First-principles data

W2MoSi6 (C222), (001) surface, 6.6 Å film
functional: PET-OMat-S (machine-learned potential)
surface energy σ: 1.81 J/m2